formula & symmetry & case & functional & remark & substitution energy E_sub [eV] \\
\hline
niobium palladium silicide NbPdSi & Pnma, #62 & point defect Pt_Pd, substituted fraction x = 1/8 & rev-vdW-DF2 & doubtful: it includes the strain energy of another functional's geometry & -0.42 \\